bismuth rhodium sulfide BiRh3S6 (P-31c), temperature: 900, bands: hse06, carriers: holes, doping: 19 by AMSET without the carriers' screening of phonons (r2SCAN's bands fitted to HSE06's, with spin-orbit coupling) => μp at 900 K from AMSET 4 cm²/Vs, μh (AMSET, 900 K, second-best axis) 4 cm²/Vs, ratio of POP to total scattering rate for holes in the pristine crystal at T = 900 K 98 %, hole POP scattering rate at 900 K (undoped crystal) 217.2 per ps, μp from AMSET at 900 K and 10¹⁹ holes/cm³ 4 cm²/Vs, hole conductivity σp from AMSET (10¹⁹ holes/cm³, 900 K) 8 S/cm
Bi3S6Sb (R-3m), temperature: 900, bands: hse06, carriers: holes, doping: 19 by AMSET without the carriers' screening of phonons (r2SCAN's bands fitted to HSE06's, with spin-orbit coupling) => μp at 900 K from AMSET 1 cm²/Vs, μh (AMSET, 900 K, second-best axis) 1 cm²/Vs, ratio of POP to total scattering rate for holes in the pristine crystal at T = 900 K 97 %, hole POP scattering rate at 900 K (undoped crystal) 560.6 per ps, μp from AMSET at 900 K and 10¹⁹ holes/cm³ 1 cm²/Vs, hole conductivity σp from AMSET (10¹⁹ holes/cm³, 900 K) 10 S/cm
Bi2S2Se (R-3m), temperature: 900, bands: hse06, carriers: holes, doping: 19 by AMSET without the carriers' screening of phonons (r2SCAN's bands fitted to HSE06's, with spin-orbit coupling) => μp at 900 K from AMSET 4 cm²/Vs, μh (AMSET, 900 K, second-best axis) 4 cm²/Vs, ratio of POP to total scattering rate for holes in the pristine crystal at T = 900 K 86 %, hole POP scattering rate at 900 K (undoped crystal) 406.2 per ps, μp from AMSET at 900 K and 10¹⁹ holes/cm³ 4 cm²/Vs, hole conductivity σp from AMSET (10¹⁹ holes/cm³, 900 K) 8 S/cm
Ag2GeHgS4 (I-42m), temperature: 900, bands: hse06, carriers: holes, doping: 19 by AMSET without the carriers' screening of phonons (r2SCAN's bands fitted to HSE06's, with spin-orbit coupling) => μp at 900 K from AMSET 2 cm²/Vs, μh (AMSET, 900 K, second-best axis) 2 cm²/Vs, ratio of POP to total scattering rate for holes in the pristine crystal at T = 900 K 91 %, hole POP scattering rate at 900 K (undoped crystal) 503.1 per ps, μp from AMSET at 900 K and 10¹⁹ holes/cm³ 2 cm²/Vs, hole conductivity σp from AMSET (10¹⁹ holes/cm³, 900 K) 4 S/cm
strontium gallium phosphide SrGa2P2 (P2/m), temperature: 900, bands: hse06, carriers: holes, doping: 19 by AMSET without the carriers' screening of phonons (r2SCAN's bands fitted to HSE06's, with spin-orbit coupling) => μp at 900 K from AMSET 21 cm²/Vs, μh (AMSET, 900 K, second-best axis) 17 cm²/Vs, ratio of POP to total scattering rate for holes in the pristine crystal at T = 900 K 96 %, hole POP scattering rate at 900 K (undoped crystal) 155.0 per ps, μp from AMSET at 900 K and 10¹⁹ holes/cm³ 19 cm²/Vs, hole conductivity σp from AMSET (10¹⁹ holes/cm³, 900 K) 30 S/cm